First-principles data

With r2SCAN, we obtain for zirconium tungsten germanide (Zr2WGe2) [P4/mbm] a calculated density of 9.563 g/cm³, an average nearest-neighbor distance ⟨dNN⟩ of 2.623 Å, a lattice parameter along the a axis of 6.816 Å, a c lattice constant of 3.824 Å and a mean bond length at the Ge site for 9-fold coordination of 2.732 Å.
With r2SCAN, we obtain for La2Y2GePTe2 [Cmmm] (1 + 1 superlattice) a calculated density of 5.727 g/cm³, an average nearest-neighbor distance ⟨dNN⟩ of 3.042 Å, a lattice parameter along the a axis of 8.798 Å, a b-axis lattice constant of 12.22 Å, a c lattice constant of 4.394 Å and a mean bond length at the La site for 6-fold coordination of 3.091 Å.
Calculations on PdTeS [P2_12_12_1] with PBEsol yield a calculated density of 6.740 g/cm³, an average nearest-neighbor distance ⟨dNN⟩ of 2.394 Å, a lattice parameter along the a axis of 5.823 Å, a b-axis lattice constant of 5.993 Å, a c lattice constant of 7.513 Å and a mean bond length at the Te site for 3-fold coordination of 2.544 Å.
With HSE06, we obtain for ordered Mg0.5Zn0.5S [P3m1] (m/n superlattice, m = 2, n = 2) a calculated density of 2.995 g/cm³, an average nearest-neighbor distance ⟨dNN⟩ of 2.382 Å, a lattice parameter along the a axis of 3.922 Å, a c lattice constant of 12.80 Å, a mean bond length at the Zn site for 4-fold coordination of 2.376 Å and a mean bond length at the Mg site for 4-fold coordination of 2.427 Å.
With r2SCAN, we obtain for Zn2VSe2S2 [C2] (m/n superlattice, m = 1, n = 1) a calculated density of 4.231 g/cm³, an average nearest-neighbor distance ⟨dNN⟩ of 2.295 Å, a lattice parameter along the a axis of 7.627 Å, a b-axis lattice constant of 10.70 Å, a c lattice constant of 5.438 Å and a β (conventional cell) of 134.4 degrees.
Calculations on Ta8CuAuGa2 intermetallic [P42_12] (m/n superlattice, m = 2, n = 2) with r2SCAN yield a calculated density of 15.08 g/cm³, an average nearest-neighbor distance ⟨dNN⟩ of 2.623 Å, a lattice parameter along the a axis of 6.324 Å, a c lattice constant of 10.18 Å, a mean bond length at the Cu site for 10-fold coordination of 2.640 Å and a mean bond length at the Au site for 10-fold coordination of 2.715 Å.
With HSE06, we obtain for Ca2LaScCu2Se6 [P-1] (m/n superlattice, m = 2, n = 2) a calculated density of 4.940 g/cm³, an average nearest-neighbor distance ⟨dNN⟩ of 2.673 Å, a lattice parameter along the a axis of 8.038 Å, a b-axis lattice constant of 8.318 Å, a c lattice constant of 8.896 Å and a mean bond length at the Sc site for 6-fold coordination of 2.764 Å.
Calculations on MoCoRhAl3 [P4/mmm] (1 + 1 superlattice) with r2SCAN yield a calculated density of 7.083 g/cm³, an average nearest-neighbor distance ⟨dNN⟩ of 2.541 Å, a lattice parameter along the a axis of 4.071 Å, a c lattice constant of 9.581 Å, a mean bond length at the Rh site for 8-fold coordination of 2.507 Å and a mean bond length at the Co site for 8-fold coordination of 2.507 Å.
With HSE06, we obtain for CsAuHgTeSe [Pmma] (m/n superlattice, m = 2, n = 2) a calculated density of 6.797 g/cm³, an average nearest-neighbor distance ⟨dNN⟩ of 2.813 Å, a lattice parameter along the a axis of 7.211 Å, a b-axis lattice constant of 14.39 Å, a c lattice constant of 6.941 Å and a mean bond length at the Te site for 3-fold coordination of 2.773 Å.
Calculations on Ni2Pd2Au intermetallic [Pmmn] (m/n superlattice, m = 2, n = 2) with PBEsol yield a calculated density of 12.92 g/cm³, an average nearest-neighbor distance ⟨dNN⟩ of 2.573 Å, a lattice parameter along the a axis of 3.621 Å, a b-axis lattice constant of 13.69 Å, a c lattice constant of 5.472 Å and a mean bond length at the Ni site for 11-fold coordination of 2.616 Å.
Calculations on Al2SbAs [P-3m1] (2 + 2 superlattice) with r2SCAN yield a calculated density of 5.026 g/cm³, an average nearest-neighbor distance ⟨dNN⟩ of 2.709 Å, a lattice parameter along the a axis of 3.838 Å, a c lattice constant of 12.98 Å, a mean bond length at the As site for 6-fold coordination of 2.656 Å and a mean bond length at the Sb site for 6-fold coordination of 2.843 Å.
Calculations on hafnium titanium iron arsenide (HfTiFe3As2) [R3m] (m/n superlattice, m = 1, n = 1) with HSE06 yield a calculated density of 9.737 g/cm³, an average nearest-neighbor distance ⟨dNN⟩ of 2.443 Å, a lattice parameter along the a axis of 4.019 Å, a c lattice constant of 19.89 Å, a mean bond length at the Ti site for 11-fold coordination of 2.589 Å and a mean bond length at the Hf site for 11-fold coordination of 2.703 Å.